Calculated properties

Task: estimate the r²SCAN result for monoclinic Sc<sub>2</sub>PdGa<sub>2</sub> intermetallic in C2/m.
Answer: plasma frequency ω<sub>p</sub> 3.05 eV, v<sub>F</sub>,rms 3.57 ×10⁵ m/s, ρλ 20.8 ×10⁻¹⁶ Ω m², minimum plasma energy ħω_p 1.95 eV, ω<sub>p</sub>,max 3.93 eV and resistivity–mean free path product along the best axis 13.1 ×10⁻¹⁶ Ω m²

Q: What does r²SCAN give for tetragonal Sc<sub>5</sub>Mg<sub>2</sub>Pd<sub>2</sub>Pt intermetallic in P4/mbm?
A: The plasma frequency ω<sub>p</sub> is 2.68 eV, the v<sub>F</sub>,rms is 2.89 ×10⁵ m/s, the ρλ is 21.6 ×10⁻¹⁶ Ω m², the minimum plasma energy ħω_p is 2.42 eV, the ω<sub>p</sub>,max is 3.14 eV and the resistivity–mean free path product along the best axis is 19.2 ×10⁻¹⁶ Ω m².